Calculated properties

Within LAK, HfWO₅ (Pmc2₁, no. 26) is found to have a calculated electronic band gap of 2.69 eV.

Within TPSS, ordered Mg₀.₆₂₅Cd₀.₃₇₅S (Cmm2, no. 35) is found to have a calculated electronic band gap of 2.55 eV.